Calculated properties

According to r²SCAN, Rb2ZnAlAs2Br [P3m1, #156] has a calculated density of 4.07 g/cc, an energy above the convex hull of competing phases of 81 meV per atom and an atomisation energy per atom of 2.88 eV atom⁻¹.